First-principles data

When the band of the O-H stretch of hydrogen-bonded OH bonded to Si (the higher in wavenumber of 2 such; one mode per cell) at the reacting site before the step O-H* + Si(nPr)(OMe)3 → O-Si(OMe)3* + C3H8 on SiO₂ (amorphous, surface OH: 4.1 nm⁻²) (cell covering 1.5 square nanometres) is calculated with r²SCAN+rVV10 (remark: not checked against measurements; one small patch, and a learned potential made the glass), the IR band intensity per simulation cell (electric field along the surface normal) is 12 km/mol.
We ran PBEsol on the band of the skeletal bend at CH bonded to two C and Pt (mixed with the skeletal bend at C bonded to three C; the higher in wavenumber of 2 such; one mode per cell) at the reacting site after the step Pt(MeCp)Me3 → Pt(MeCp)Me2* + Me* on bare Ir(111) (1.0 nm² cell) (remark: not checked against measurements; other bonds also changed, which the equation doesn't show; the product may have lower forms) and found that its IR band intensity per simulation cell (electric field along the surface normal) is 2.0 km/mol.
We ran PBEsol on the band of the rock of CH3 bonded to N (mixed with the antisymmetric N-C stretch of CH3 bonded to N; the 3rd highest in wavenumber of 3 such; 2 modes per cell) at the reacting site before the step NMe2* → NMe* + CH3* (earlier: NMe2 is adsorbed alone) on clean Ru(0001) (cell covering 1.0 square nanometres) (remark: not checked against measurements) and found that its IR band intensity per simulation cell (electric field along the surface normal) is 0.0 km/mol.
When the band of the twist of CH2 bonded to two C (mixed with the rock of CH3 bonded to C; one mode per cell) at the reacting site after the step O-H* + Ru(EtCp)2 → O-Ru(EtCp)* + EtCpH on hydroxyl-terminated α-Al₂O₃(0001) (15.3 μ-OH/nm²) (cell covering 1.4 square nanometres) is calculated with PBEsol (remark: not checked against measurements; the product may have lower forms), the IR band intensity per simulation cell (electric field along the surface normal) is 0.4 km/mol.